Within r2SCAN+rVV10, the etch step (*N)Si(OH)3 + H2O(g) + H2O(g) → *NH + H2O(g) + Si(OH)4(g) (H2O breaking the last Si-N back bond, with a second H2O as the proton's relay; once the site has reacted with 2 H2O) on Si3N4 (amorphous, surface NH2: 4.3 nm⁻², surface NH: 4.3 nm⁻²) (at the Si that starts bonded to O at 1.63, O at 1.64, O at 1.64 and N at 1.71 Å, whose 1.71 Å bond breaks, 1.16 nm² cell) (remark: its edge-sharing tetrahedra may be unusually reactive; one patch of a glass that a learned potential made; one site of one small amorphous model; the surface is metastable, as it has a lower form) is found to have a length of the new N-H bond in the product of 1.01 Å. The etch step (*NH)SiF(CH3)2 + HF(g) + NH3(g) → *NH2 + NH3(g) + SiF2(CH3)2(g) (HF breaking the last Si-N back bond, with NH3 as the proton's relay) on α-cristobalite SiO2(101) slab terminated by 4.9 single Si–OH groups per nm² of surface (1.63 nm² cell) was studied in r2SCAN+rVV10, where its length of the new N-H bond in the product equals 1.01 Å.